Task: estimate the r²SCAN result for BaLa2Fe2O7 (space group I4/mmm).
Answer: theoretical density 6.61 g cm⁻³, formation energy ΔE<sub>cp</sub> relative to the most competing phases -10 meV per atom and atomisation energy per atom 6.09 eV/atom

Q: What does HSE give for BaCaNI (space group R-3m, No. 166)?
A: The calculated bandgap energy is 2.57 eV.

Q: What does G0W0 from r2SCAN give for K<sub>4</sub>Hf<sub>5</sub>O<sub>12</sub> (space group P-3m1, No. 164)?
A: The calculated difference between the direct and fundamental G0W0 band gaps without excitonic effects is 0.00 eV.

Q: What does r2SCAN+DMFT at 600 K give for MgNi<sub>2</sub>O<sub>4</sub> (space group I4<sub>1</sub>/amd, No. 141) (double counting: following, bands: r2scan, kelvin: 600)?
A: The minimum of the magnetic-ion character at the VBM and at the CBM (DMFT, 0 if gapless or if the gap is set by a wide band) is 57 %.

Task: estimate the GLLB-SC result for CuCdGaS<sub>3</sub> (space group Cm, No. 8).
Answer: calculated offset of the lowest direct bandgap above the fundamental bandgap with the GLLB-SC functional 0.00 eV

Q: What does r²SCAN give for the (010) surface of YAu3Ga2 (space group C2/m)?
A: The vacuum work function is 4.33 eV.

Task: estimate the r2SCAN+rVV10 result for Ga<sub>2</sub>AlAsSe<sub>2</sub>S (space group Cm, No. 8).
Answer: net magnetization 0.00 μ_B/atom

Q: What does r2SCAN, harmonic give for SrLaIn (space group Pnma, No. 62)?
A: The r2SCAN frequency of the lowest optical mode at Γ (negative values denote imaginary frequencies) is 27 cm⁻¹, the max. phonon frequency at q = 0 (r2SCAN, without NAC) is 148 cm⁻¹, the lowest r2SCAN vibrational frequency among modes that double the unit cell (negative for an imaginary mode) is 23 cm⁻¹, the frequency of the most unstable phonon mode from r2SCAN (negative, or 0 if all modes are stable) is 0 cm⁻¹, the maximum phonon frequency (r2SCAN) is 151 cm⁻¹ and the r²SCAN mean phonon frequency is 87 cm⁻¹.